Relaxed structures from a DFT study of interstitial O near the interface of amorphous Al2O3 on amorphous In3GaZn2O8

They can include metastable forms and reference structures, such as a clean host or a free molecule. Learned potentials proposed many of the starting structures, and made any amorphous part.

A periodic cell (Al52Ga10In30O159Zn20), relaxed in r2SCAN:
271
Lattice="11 0 0 0 11 0 0 0 26.1985" pbc="T T T"
O 7.531 9.473 0.249
O 0.331 10.061 0.203
In 8.235 3.525 0.404
O 5.532 7.161 0.622
In 2.55 3.744 0.651
Zn 6.94 0.242 0.821
Zn 3.601 0.339 0.786
O 9.217 5.191 1.012
Ga 5.724 5.273 1.054
In 3.459 7.456 1.1
In 9.39 9.105 1.081
O 5.971 3.2 1.159
O 1.31 7.73 1.152
O 3.847 5.219 1.42
In 0.086 6.028 1.429
Zn 0.042 2.42 1.634
O 9.174 2.243 1.713
O 3.27 9.671 1.74
O 3.291 2.039 1.918
Zn 1.334 9.713 1.954
O 1.032 3.981 2.272
O 5.848 0.115 2.434
O 9.447 7.493 2.413
O 0.861 0.789 2.56
O 8.851 10.522 2.567
Zn 8.455 5.732 2.724
In 5.33 2.124 2.801
O 6.522 5.64 2.759
O 3.928 7.264 3.164
Zn 4.126 5.195 3.423
Ga 10.323 0.091 3.509
Ga 2.336 1.539 3.473
Zn 8.867 2.735 3.538
O 0.571 6.513 3.619
O 0.245 9.44 3.632
In 4.282 9.454 3.572
O 7.161 1.972 3.942
O 9.441 4.51 4.018
Ga 10.195 7.737 4.126
O 4.714 3.533 4.208
O 6.155 8.922 4.205
In 7.265 10.701 4.151
O 3.547 0.372 4.274
In 0.651 4.437 4.321
Zn 2.312 7.125 4.3
O 10.046 1.507 4.601
In 6.421 6.89 4.583
O 2.658 5.292 4.828
O 1.773 2.581 4.883
O 8.545 7.135 5.017
O 2.952 8.72 5.226
Zn 1.185 9.493 5.374
In 6.318 2.882 5.632
O 8.851 10.164 5.567
O 6.856 5 5.687
O 10.854 8.101 5.903
Zn 4.308 0.505 6.047
O 6.34 0.487 5.978
In 8.965 4.995 6.069
In 3.152 3.896 6.196
O 0.116 4.846 6.312
O 5.157 6.932 6.276
In 9.172 1.045 6.471
Zn 1.187 1.592 6.518
O 4.519 2.378 6.613
O 8.141 2.952 6.741
In 8.886 8.415 6.855
O 1.193 10.662 6.859
Zn 0.396 6.571 7.072
In 3.893 8.263 7.133
Zn 5.868 5.484 7.325
O 10.626 1.983 7.516
O 4.295 10.309 7.612
O 2.129 2.842 7.729
O 9.371 6.431 7.656
O 1.797 7.763 7.867
O 7.168 8.738 7.993
In 6.433 10.758 7.995
O 4.179 4.721 8.08
Ga 0.943 9.473 8.213
O 8.365 0.546 8.37
In 4 2.551 8.703
In 7.787 2.769 8.845
O 10.186 9.157 8.783
O 5.952 1.713 8.901
O 6.841 4.819 8.914
In 0.391 3.026 9.095
O 4.375 8.045 9.25
Zn 8.649 5.598 9.253
O 9.452 3.848 9.694
Zn 2.3 7.505 9.813
O 1.818 9.659 9.837
In 6.575 8.179 9.933
In 3.955 10.121 9.871
O 3.256 1.09 10.009
In 4.844 5.195 10.057
In 9.282 0.065 10.154
O 6.079 10.226 10.186
Ga 10.175 8.05 10.336
O 10.855 1.353 10.382
O 1.858 3.73 10.382
O 8.519 7.203 10.401
O 0.546 6.897 10.598
Zn 1.491 0.436 10.665
O 4.651 3.241 10.719
Zn 5.969 1.614 10.909
O 7.963 1.658 10.859
O 3.221 6.306 11.052
O 6.031 6.494 11.154
O 9.876 9.521 11.505
Ga 3.016 2.733 11.562
In 9.245 2.935 11.835
In 1.45 5.301 11.827
O 3.739 9.548 12.002
Zn 7.892 6.372 12.129
O 2.103 1.281 12.324
In 4.495 7.488 12.287
O 10.851 4.001 12.395
O 7.973 4.519 12.591
O 5.321 1.237 12.684
O 6.255 8.581 12.657
O 2.917 4.07 12.84
Zn 5.531 10.353 12.791
O 10.004 1.384 13.284
Ga 9.932 8.972 13.29
O 8.703 7.584 13.449
Ga 0.82 1.431 13.59
In 2.469 9.495 13.643
O 0.644 8.394 13.69
O 0.917 5.666 13.981
O 3.415 7.55 13.997
Al 10.95 4.235 14.118
Ga 5.897 2.071 14.194
O 5.695 3.915 14.235
Al 7.551 4.226 14.282
Zn 3.858 4.504 14.354
O 7.706 2.42 14.481
In 7.145 8.488 14.568
O 1.308 10.962 14.593
O 0.922 2.892 14.703
O 6.367 10.441 14.663
O 9.425 9.914 14.827
Al 0.76 7.099 14.903
O 9.457 4.507 15.024
In 9.129 1.052 15.201
O 7.295 5.723 15.344
O 3.075 9.407 15.715
O 10.199 7.265 15.77
Al 3.643 7.651 15.843
O 5.238 1.565 15.91
O 4.055 5.778 15.893
O 5.623 7.691 15.937
Al 8.989 5.969 15.984
O 1.927 6.897 16.177
Al 6.137 0.053 16.275
O 3.003 3.538 16.269
Al 9.782 8.942 16.315
Al 1.823 10.532 16.285
Al 1.22 2.642 16.441
Al 5.777 5.861 16.379
O 8.093 8.442 16.628
O 10.382 2.05 16.666
Al 2.382 5.219 16.682
O 7.82 0.37 16.794
O 2.046 1.165 16.887
Al 4.528 2.863 16.936
O 0.304 9.701 16.965
O 0.667 4.271 17.078
O 5.722 4.177 17.197
Al 9.745 3.538 17.398
O 5.492 9.848 17.394
O 8.822 5.093 17.518
Al 6.541 8.283 17.486
O 8.011 2.842 17.843
O 3.822 7.772 17.855
O 6.596 6.415 17.969
Al 7.227 4.412 18.11
O 10.797 6.61 18.245
O 2.594 10.297 18.214
Al 4.078 9.418 18.349
Al 7.896 1.193 18.352
O 4.209 2.048 18.45
O 2.535 5.347 18.442
Al 2.554 1.144 18.719
Al 0.839 9.656 18.715
O 1.441 2.554 18.883
Al 1.168 4.313 19.031
Al 2.685 7.012 18.973
O 6.449 0.6 19.18
O 10.184 3.505 19.188
O 6.816 8.564 19.25
O 10.123 9.175 19.286
O 9.308 0.919 19.392
O 0.061 5.731 19.449
O 1.423 8.143 19.389
O 0.773 0.231 19.605
Al 10.873 1.866 19.574
Al 7.185 6.831 19.684
O 7.456 4.717 19.867
Al 10.589 7.533 19.853
Al 5.064 1.564 19.973
Al 9.335 5.007 19.966
O 8.892 6.779 20.061
O 4.51 9.383 20.144
Al 6.354 10.012 20.3
Al 9.453 10.404 20.301
O 3.353 0.906 20.403
O 3.452 6.767 20.543
O 1.78 4.357 20.89
O 5.927 6.415 20.882
O 5.882 2.857 20.977
O 7.941 10.238 21.091
O 0.388 1.933 21.32
Al 6.099 4.658 21.325
Al 4.804 7.785 21.3
O 5.549 0.389 21.405
Al 0.914 0.226 21.509
Al 3.774 10.511 21.498
O 9.823 4.644 21.622
Al 2.91 5.525 21.644
O 0.078 7.44 21.595
O 2.054 9.888 21.603
O 10.375 10.435 21.779
O 6.137 8.808 21.979
Al 1.332 3.137 22.098
O 4.319 4.588 22.21
Al 6.478 1.705 22.312
Al 1.645 8.19 22.355
Al 0.064 5.799 22.524
O 3.587 8.292 22.569
O 8.141 2.306 22.699
Al 7.515 9.595 22.674
O 7.149 4.865 22.831
O 1.84 6.345 22.784
O 2.719 2.428 23.006
Al 8.795 4.117 22.987
O 0.612 4.091 23.345
O 3.955 10.938 23.315
O 0.974 0.44 23.477
Al 4.104 3.41 23.518
O 8.928 8.91 23.496
Al 10.399 10.006 23.468
O 7.001 0.101 23.589
O 5.552 2.403 23.694
O 9.752 5.894 23.756
Al 2.618 0.875 23.898
O 0.693 8.804 23.854
O 4.95 6.442 24.074
Al 6.497 5.764 24.235
Al 4.089 7.915 24.201
Al 8.503 1.505 24.268
Al 9.188 7.383 24.429
Al 5.38 10.809 24.368
O 9.788 0.327 24.6
O 9.317 3.369 24.608
O 5.336 9.1 24.821
O 7.496 7.113 24.853
Al 0.044 3.856 24.976
O 3.969 3.391 25.301
O 2.77 8.046 25.343
Al 0.503 0.613 25.376
O 2.326 0.631 25.579
Al 5.654 2.597 25.599
O 6.546 4.603 25.573
Al 0.977 8.402 25.618
O 7.427 1.796 25.663
O 5.162 0.771 25.845
O 10.219 7.763 25.801
Al 6.497 8.216 25.835
O 0.435 2.341 25.871
O 0.991 4.964 25.974

A periodic cell (Al52Ga10In30O159Zn20), relaxed in r2SCAN:
271
Lattice="11 0 0 0 11 0 0 0 26.1985" pbc="T T T"
O 7.528 9.471 0.248
O 0.327 10.073 0.217
In 8.242 3.512 0.4
In 2.552 3.744 0.643
O 5.547 7.163 0.646
Zn 6.927 0.235 0.815
Zn 3.593 0.337 0.774
O 9.224 5.178 1.017
Ga 5.73 5.269 1.055
In 3.466 7.452 1.095
In 9.391 9.113 1.074
O 5.971 3.189 1.159
O 1.314 7.736 1.157
O 3.852 5.215 1.421
In 0.087 6.034 1.419
Zn 0.049 2.419 1.624
O 9.181 2.235 1.716
O 3.272 9.672 1.739
O 3.292 2.034 1.915
Zn 1.336 9.717 1.956
O 1.038 3.977 2.274
O 5.848 0.109 2.439
O 9.444 7.495 2.409
O 0.863 0.79 2.566
O 8.85 10.517 2.576
Zn 8.456 5.731 2.718
In 5.33 2.12 2.8
O 6.523 5.626 2.768
O 3.931 7.261 3.164
Zn 4.121 5.188 3.42
Ga 10.325 0.095 3.506
Ga 2.339 1.54 3.471
Zn 8.868 2.733 3.536
O 0.568 6.512 3.619
O 0.243 9.441 3.635
In 4.285 9.454 3.568
O 7.161 1.97 3.945
O 9.439 4.508 4.02
Ga 10.193 7.738 4.122
O 4.706 3.525 4.214
O 6.151 8.921 4.218
In 7.265 10.697 4.15
O 3.547 0.37 4.278
In 0.647 4.436 4.318
Zn 2.311 7.124 4.291
O 10.044 1.504 4.607
In 6.414 6.885 4.58
O 2.655 5.292 4.831
O 1.772 2.578 4.886
O 8.541 7.131 5.018
O 2.953 8.716 5.226
Zn 1.185 9.49 5.371
In 6.319 2.879 5.634
O 8.843 10.161 5.577
O 6.85 4.995 5.694
O 10.851 8.099 5.903
Zn 4.308 0.501 6.048
O 6.341 0.488 5.984
In 8.96 5 6.064
In 3.152 3.884 6.185
O 0.111 4.838 6.315
O 5.161 6.934 6.285
In 9.159 1.045 6.47
Zn 1.184 1.582 6.512
O 4.521 2.374 6.621
O 8.143 2.955 6.751
In 8.88 8.412 6.853
O 1.218 10.652 6.86
Zn 0.394 6.567 7.065
In 3.886 8.262 7.131
Zn 5.863 5.48 7.33
O 10.629 1.935 7.536
O 4.294 10.308 7.621
O 2.126 2.839 7.726
O 9.368 6.432 7.659
O 1.792 7.757 7.875
O 7.166 8.74 8
In 6.426 10.758 8.001
O 4.176 4.717 8.09
Ga 0.943 9.469 8.21
O 8.352 0.551 8.374
In 3.996 2.551 8.706
O 10.185 9.159 8.783
O 5.948 1.71 8.913
In 7.783 2.773 8.853
O 6.839 4.821 8.925
In 0.389 3.022 9.085
Zn 8.649 5.598 9.254
O 4.362 8.04 9.253
O 9.46 3.852 9.699
Zn 2.296 7.502 9.821
O 1.811 9.662 9.842
In 6.559 8.17 9.928
In 3.946 10.12 9.876
O 3.247 1.095 10.023
In 9.281 0.078 10.146
In 4.842 5.194 10.064
O 6.066 10.215 10.205
Ga 10.168 8.048 10.33
O 10.847 1.369 10.407
O 1.849 3.711 10.387
O 8.511 7.202 10.405
O 0.541 6.899 10.613
Zn 1.476 0.434 10.672
O 4.649 3.241 10.725
Zn 5.975 1.628 10.919
O 7.968 1.671 10.868
O 3.214 6.301 11.069
O 6.018 6.499 11.166
O 9.852 9.528 11.492
Ga 3.017 2.707 11.559
In 9.266 2.943 11.843
In 1.453 5.28 11.823
O 3.729 9.528 12.011
Zn 7.883 6.371 12.13
O 2.106 1.256 12.339
In 4.479 7.472 12.319
O 10.849 4.036 12.44
O 7.96 4.516 12.584
O 5.314 1.231 12.685
O 6.234 8.569 12.689
O 2.905 4.043 12.839
Zn 5.526 10.348 12.781
O 10.018 1.4 13.302
Ga 9.9 8.999 13.271
O 8.707 7.576 13.458
Ga 0.836 1.427 13.615
O 0.616 8.397 13.646
In 2.457 9.502 13.645
O 0.988 5.643 14.048
O 3.38 7.544 14.033
Ga 5.902 2.05 14.199
O 5.678 3.898 14.243
Al 10.984 4.222 14.169
Al 7.531 4.216 14.27
Zn 3.828 4.437 14.378
O 7.708 2.419 14.47
In 7.159 8.52 14.572
O 1.286 10.937 14.6
O 0.94 2.868 14.745
O 6.359 10.458 14.669
Al 0.681 7.114 14.835
O 9.391 9.921 14.812
O 9.459 4.519 15.017
In 9.148 1.081 15.219
O 7.275 5.705 15.341
O 3.038 9.388 15.725
O 10.19 7.284 15.785
O 5.262 1.566 15.922
O 4.005 5.792 15.909
Al 8.964 5.986 15.941
Al 3.726 7.694 15.857
O 5.629 7.68 15.918
O 1.874 6.892 16.19
Al 6.156 0.06 16.292
O 3.041 3.502 16.254
Al 9.757 8.982 16.326
Al 1.796 10.525 16.304
Al 5.754 5.846 16.381
Al 1.216 2.631 16.514
O 8.074 8.454 16.622
O 10.386 2.082 16.697
Al 2.406 5.122 16.727
O 7.838 0.399 16.797
O 2.072 1.149 16.88
Al 4.562 2.855 16.95
O 0.67 4.335 17.006
O 0.219 9.822 16.971
O 5.74 4.184 17.203
Al 9.781 3.607 17.395
O 5.485 9.846 17.382
O 8.899 5.19 17.522
O 1.333 7.418 17.486
Al 6.525 8.275 17.492
O 8.045 2.908 17.825
O 3.861 7.76 17.841
O 6.61 6.413 17.953
Al 7.266 4.482 18.11
O 2.564 10.254 18.212
Al 7.91 1.25 18.347
Al 4.071 9.409 18.347
O 4.206 2.044 18.446
O 2.574 5.286 18.461
Al 2.537 1.147 18.715
Al 0.812 9.622 18.713
O 1.415 2.589 18.784
Al 2.552 7.03 18.884
Al 1.123 4.399 19.123
O 6.459 0.63 19.159
O 10.213 3.546 19.183
O 6.796 8.56 19.245
O 10.101 9.107 19.267
O 9.314 0.925 19.378
Al 10.878 1.88 19.542
O 0.076 5.813 19.536
O 0.766 0.227 19.586
O 1.355 8.177 19.606
Al 7.192 6.829 19.696
O 7.489 4.774 19.863
Al 5.067 1.583 19.964
Al 9.437 5.077 19.975
O 8.902 6.832 20.044
Al 10.627 7.497 20.019
O 4.501 9.411 20.131
Al 6.352 10.021 20.29
Al 9.458 10.385 20.266
O 3.343 0.926 20.392
O 3.435 6.784 20.462
O 1.853 4.292 20.888
O 5.921 6.429 20.884
O 5.897 2.874 20.963
O 7.946 10.234 21.07
Al 4.772 7.794 21.247
O 0.408 1.947 21.283
Al 6.107 4.676 21.322
O 5.549 0.409 21.385
Al 0.912 0.237 21.499
Al 3.776 10.539 21.487
Al 2.93 5.531 21.577
O 2.069 9.917 21.632
O 9.804 4.655 21.655
O 10.981 7.485 21.762
O 10.378 10.428 21.756
O 6.115 8.826 21.952
Al 1.359 3.122 22.105
O 4.338 4.613 22.202
Al 6.475 1.718 22.304
Al 1.642 8.196 22.357
Al 0.057 5.782 22.557
O 3.582 8.255 22.559
O 8.14 2.296 22.695
O 1.838 6.332 22.714
Al 7.51 9.586 22.653
O 7.149 4.865 22.838
O 2.75 2.429 23.008
Al 8.781 4.094 22.993
O 0.628 4.077 23.346
O 3.969 10.936 23.305
Al 10.388 9.988 23.446
O 0.969 0.489 23.458
Al 4.115 3.436 23.514
O 8.918 8.896 23.485
O 7 0.092 23.578
O 5.562 2.419 23.691
O 9.772 5.853 23.826
Al 2.626 0.872 23.885
O 0.722 8.851 23.876
O 4.946 6.418 24.13
Al 6.502 5.757 24.246
Al 4.089 7.896 24.193
Al 8.498 1.485 24.263
Al 9.194 7.37 24.429
Al 5.385 10.793 24.362
O 9.787 0.308 24.587
O 9.315 3.34 24.608
O 5.337 9.085 24.814
O 7.5 7.108 24.854
Al 0.036 3.861 24.971
O 3.977 3.396 25.302
O 2.773 8.036 25.343
Al 0.502 0.613 25.354
O 2.325 0.611 25.563
Al 5.655 2.589 25.596
O 6.564 4.598 25.585
Al 0.984 8.419 25.625
O 7.427 1.781 25.663
O 5.161 0.763 25.837
O 10.225 7.773 25.798
Al 6.498 8.208 25.834
O 0.44 2.339 25.867
O 0.993 4.962 25.974

A periodic cell (Al52Ga10In30O159Zn20, charge +1, net moment 1 μB), relaxed in r2SCAN:
271
Lattice="11 0 0 0 11 0 0 0 26.1985" pbc="T T T"
O 7.541 9.487 0.241
O 0.334 10.069 0.197
In 8.22 3.535 0.423
O 5.518 7.166 0.594
In 2.552 3.747 0.654
Zn 3.605 0.343 0.78
Zn 6.952 0.256 0.816
O 9.219 5.198 1.001
Ga 5.72 5.284 1.049
In 3.451 7.459 1.103
O 1.303 7.735 1.15
In 9.392 9.106 1.085
O 5.976 3.207 1.151
O 3.846 5.223 1.419
In 0.09 6.024 1.433
Zn 0.039 2.42 1.638
O 9.171 2.243 1.712
O 3.268 9.675 1.734
O 3.29 2.04 1.914
Zn 1.333 9.72 1.958
O 1.028 3.986 2.265
O 5.851 0.121 2.42
O 9.45 7.493 2.41
O 0.858 0.79 2.562
O 8.853 10.524 2.569
O 6.523 5.652 2.747
Zn 8.457 5.735 2.72
In 5.332 2.127 2.795
O 3.925 7.264 3.163
Zn 4.121 5.192 3.424
Ga 10.322 0.091 3.518
Ga 2.338 1.536 3.473
Zn 8.867 2.729 3.542
O 0.569 6.511 3.619
O 0.244 9.439 3.633
In 4.276 9.451 3.571
O 7.158 1.968 3.944
O 9.438 4.509 4.012
Ga 10.194 7.736 4.126
In 7.26 10.701 4.148
O 4.711 3.53 4.205
O 6.151 8.924 4.197
O 3.549 0.369 4.273
In 0.645 4.434 4.321
Zn 2.309 7.122 4.302
O 10.042 1.505 4.611
In 6.417 6.891 4.579
O 2.652 5.288 4.827
O 1.766 2.577 4.882
O 8.541 7.131 5.014
O 2.949 8.716 5.228
Zn 1.182 9.49 5.376
In 6.313 2.878 5.633
O 8.845 10.161 5.569
O 6.85 4.995 5.682
O 10.85 8.097 5.905
Zn 4.31 0.495 6.046
O 6.343 0.486 5.988
In 8.956 4.997 6.063
In 3.142 3.887 6.191
O 0.104 4.836 6.314
O 5.158 6.933 6.276
In 9.15 1.04 6.476
Zn 1.175 1.584 6.515
O 4.512 2.369 6.61
O 8.134 2.952 6.753
In 8.878 8.411 6.851
O 1.201 10.653 6.863
Zn 0.388 6.563 7.07
In 3.881 8.252 7.132
Zn 5.861 5.476 7.319
O 10.617 1.945 7.533
O 4.294 10.3 7.62
O 2.116 2.839 7.729
O 9.361 6.429 7.66
O 1.783 7.753 7.877
O 7.163 8.739 7.995
In 6.425 10.755 8.006
O 4.169 4.713 8.072
Ga 0.928 9.465 8.211
O 8.35 0.551 8.391
In 3.991 2.539 8.693
O 10.172 9.154 8.791
O 5.942 1.704 8.916
In 7.778 2.77 8.854
O 6.827 4.818 8.919
In 0.371 3.019 9.088
O 4.364 8.024 9.248
Zn 8.636 5.596 9.252
O 9.441 3.851 9.719
Zn 2.276 7.494 9.823
O 1.802 9.654 9.838
In 6.553 8.15 9.912
In 3.935 10.114 9.86
O 3.23 1.091 10.009
In 4.816 5.199 10.044
In 9.262 0.069 10.175
O 6.059 10.194 10.222
Ga 10.155 8.044 10.335
O 10.828 1.365 10.42
O 1.802 3.72 10.403
O 8.5 7.193 10.418
O 0.527 6.897 10.63
Zn 1.461 0.426 10.659
O 4.623 3.246 10.714
Zn 5.956 1.664 10.919
O 7.95 1.676 10.891
O 3.196 6.291 11.06
O 6.014 6.478 11.164
Ga 2.986 2.711 11.541
O 9.855 9.509 11.519
In 1.421 5.29 11.849
In 9.257 2.946 11.854
O 3.727 9.512 11.985
Zn 7.872 6.378 12.147
O 2.097 1.248 12.326
In 4.478 7.462 12.292
O 10.803 4.058 12.492
O 5.295 1.2 12.665
O 7.977 4.532 12.666
O 6.243 8.554 12.683
Zn 5.547 10.327 12.677
O 2.873 4.037 12.829
O 10.017 1.416 13.323
Ga 9.934 8.941 13.29
O 8.699 7.555 13.501
Ga 0.838 1.416 13.606
In 2.469 9.483 13.629
O 0.641 8.367 13.714
O 3.396 7.544 14.002
O 0.984 5.631 14.076
Ga 5.882 1.942 14.21
O 5.595 3.805 14.229
Al 0.003 4.208 14.216
Al 7.359 4.16 14.255
Zn 3.775 4.413 14.376
O 7.679 2.404 14.495
In 7.15 8.555 14.561
O 1.298 10.928 14.59
O 0.983 2.851 14.746
O 6.376 10.506 14.655
O 9.409 9.914 14.81
Al 0.785 7.091 14.94
In 9.158 1.079 15.223
O 9.626 4.417 15.325
O 7.303 5.601 15.379
O 3.092 9.399 15.721
O 10.215 7.252 15.809
Al 3.654 7.647 15.83
O 4.051 5.768 15.876
O 5.646 7.668 15.918
O 5.248 1.543 15.955
Al 8.979 5.972 15.988
O 1.941 6.917 16.239
Al 6.171 0.054 16.299
O 3.032 3.523 16.289
Al 9.777 8.949 16.284
Al 1.828 10.508 16.267
Al 5.761 5.846 16.379
Al 1.272 2.611 16.495
O 8.099 8.426 16.616
O 10.443 2.037 16.723
Al 2.409 5.215 16.68
O 7.857 0.384 16.802
O 2.106 1.119 16.885
Al 4.55 2.849 16.96
O 0.292 9.697 16.955
O 0.732 4.294 17.085
Al 9.805 3.641 17.235
O 5.721 4.178 17.217
O 5.518 9.835 17.388
Al 6.548 8.269 17.476
O 8.897 5.221 17.62
O 8.07 2.918 17.755
O 3.875 7.762 17.861
O 6.601 6.406 17.961
Al 7.252 4.459 18.085
O 2.589 10.245 18.248
Al 7.914 1.274 18.325
O 10.908 6.621 18.272
Al 4.103 9.416 18.341
O 4.21 2.038 18.47
O 2.574 5.336 18.453
Al 2.571 1.109 18.721
Al 0.824 9.662 18.695
O 1.472 2.539 18.823
Al 1.208 4.282 19.016
Al 2.734 7.001 18.954
O 10.248 3.57 19.139
O 6.472 0.642 19.153
O 1.331 8.045 19.25
O 6.836 8.562 19.238
O 10.109 9.197 19.309
O 9.302 0.983 19.388
O 0.099 5.787 19.367
Al 10.881 1.892 19.509
O 0.758 0.238 19.566
Al 7.172 6.834 19.68
O 7.448 4.711 19.858
Al 9.29 4.965 19.935
Al 5.072 1.566 19.984
O 8.902 6.766 20.025
Al 10.51 7.597 19.961
O 4.528 9.381 20.134
Al 6.367 10.023 20.282
Al 9.45 10.474 20.295
O 3.335 0.896 20.416
O 3.416 6.819 20.561
O 1.754 4.386 20.872
O 5.906 6.408 20.857
O 5.886 2.855 20.985
O 7.946 10.26 21.079
O 0.408 1.95 21.262
Al 6.083 4.652 21.329
Al 4.815 7.794 21.316
O 5.553 0.384 21.379
Al 0.933 0.237 21.479
O 2.037 9.847 21.531
Al 3.772 10.493 21.492
O 9.823 4.667 21.589
Al 2.903 5.539 21.642
O 0.092 7.439 21.611
O 10.384 10.458 21.761
O 6.162 8.8 21.962
Al 1.324 3.144 22.083
O 4.308 4.593 22.185
Al 6.49 1.695 22.323
Al 1.669 8.2 22.39
Al 0.07 5.79 22.54
O 3.598 8.33 22.579
O 8.151 2.326 22.693
Al 7.519 9.615 22.668
O 7.148 4.884 22.817
O 1.844 6.35 22.795
O 2.716 2.459 22.995
Al 8.797 4.147 22.978
O 0.592 4.095 23.331
O 3.95 10.952 23.294
O 0.999 0.453 23.428
Al 4.106 3.428 23.514
O 8.94 8.929 23.476
Al 10.409 10.031 23.452
O 6.979 0.113 23.561
O 5.552 2.419 23.685
O 9.731 5.907 23.731
O 0.702 8.827 23.849
Al 2.626 0.903 23.885
O 4.951 6.451 24.021
Al 6.497 5.78 24.229
Al 4.098 7.923 24.212
Al 8.549 1.57 24.276
Al 9.182 7.401 24.421
Al 5.373 10.819 24.361
O 9.812 0.356 24.579
O 9.322 3.384 24.601
O 7.491 7.133 24.841
O 5.337 9.112 24.818
Al 0.05 3.855 24.98
O 3.967 3.401 25.295
O 2.766 8.044 25.337
Al 0.515 0.616 25.378
O 2.331 0.634 25.561
O 7.436 1.809 25.649
Al 5.656 2.605 25.59
O 6.541 4.617 25.563
Al 0.975 8.411 25.62
O 5.162 0.785 25.834
O 10.219 7.776 25.785
Al 6.5 8.233 25.836
O 0.44 2.342 25.868
O 0.996 4.97 25.964
